r²SCAN+D3(BJ) predicts that a Cl atom occupying a Se lattice site (site 3 of 7) in In2Ga6Se7S (space group P3m1) (substitution level 1/21) (remark: doubtful) has a net spin moment of the cell of 0.250 μB and a largest spin moment on one atom of 0.023 μB.
optPBE-vdW predicts that a Bi atom occupying a Sn lattice site (site 1 of 2) in Ba4Sn3O10 (space group I4/mmm) (substitution level 1/6) (remark: doubtful) has a net spin moment of the cell of 0.370 μB and a largest spin moment on one atom of 0.076 μB.
PBEsol predicts that a Mn atom occupying a Cu lattice site in rhombohedral β-CuCNS (substitution level 1/8) has a net spin moment of the cell of 3.999 μB and a largest spin moment on one atom of 3.329 μB.
r2SCAN gives a neutral vacancy on the In sublattice (site 2 of 3) in In6GaP7 (space group P1) (simulation box of 28 atoms) (remark: doubtful: the moment doesn't fit the electron count, so bands are partly filled on this k-mesh) a net spin moment of the cell of 2.5 μB and a largest spin moment on one atom of 0.458 μB.